Simulation summary

formula	space group	method	remark	Debye temperature ΘD from the average sound velocity [K]
Hf1 Li1 Na1 O6 W1	R3	PET-OMat-S (machine-learned potential)	-	487.6
As1 Li2 P1 Zn2	P-4m2	BLYP	-	400.3
Cu2 Sc1 Y1	P4/mmm	PET-OMAD-S (machine-learned potential)	-	313.9
K1 Na1 Rb2 S6	Cm	MACE-MPA-0+D3(BJ) (machine-learned potential)	-	200.6
Ga1 In1 N2	P-4m2	SevenNet-l3i5 (machine-learned potential)	-	445.2
Hf4Zr4SiCN6	P2/m	MACE-MPA-0 (machine-learned potential)	-	485.6
Bi1 Na1 O6 Zr2	C2/m	SevenNet-l3i5 (machine-learned potential)	-	306.8
Ga2 P1 Sb1	P-4m2	DFT-PBEsol	-	317.5
Ge2 O6 Sn1	C2	rigid-ion Morse (force field)	-	233.4
Sn1 Te2 Zn1	P4/mmm	PET-MAD-S 1.6 (machine-learned potential)	-	223.1
C1 Hf2 N4 Ta3	Cm	PET-OMat-S (machine-learned potential)	-	431.9
Ag2 Cd3 Ni2 Sn3	Pm	MACE-MPA-0 (machine-learned potential)	-	190.7
Al2 Cd3 O8 Sn1	Cm	MACE-MPA-0 (machine-learned potential)	-	375.9
Br3 Fe4 P3 Sr2	Amm2	PET-OMat-S (machine-learned potential)	-	203.4
Ge4 Se3 Te1	R3m	DFT (LDA)	-	273.6
Al1 Ga3 In2 Sb6	P31m	DFT (r2SCAN)	doubtful	238.7
Ba2SrZr2SnO9	Cmmm	DFT-PBE	-	511.2
Ag1 Cl6 Cs1 In1 Rb1	F-43m	DFT-PBE	-	167.6
C1 Si1 Ta2	P4/mmm	MACE-MPA-0 (machine-learned potential)	-	411.0
Cd3 Hg1 Se8 Zn4	R3m	MACE-MPA-0 (machine-learned potential)	-	195.9
C2 Si7 Sn3	Cm	PET-OMat-S (machine-learned potential)	-	301.1
Ge1 Si1 Sn2	C2/m	PET-OMAD-S (machine-learned potential)	-	236.3
Zr2CN	P4/mmm	MACE-MPA-0 (machine-learned potential)	-	723.6
Fe1 O6 Sb2 Sc1	R3m	SevenNet-0 (machine-learned potential)	not the ground state	300.2
Al4As3Sb	Pmm2	PET-MAD-S 1.6 (machine-learned potential)	-	350.0
Al1 In1 Se3	Cc	MACE-MPA-0 (machine-learned potential)	-	202.1
Ba1 O6 Sr1 Ti1 Zr1	Pmmm	rigid-ion Morse (force field)	-	570.6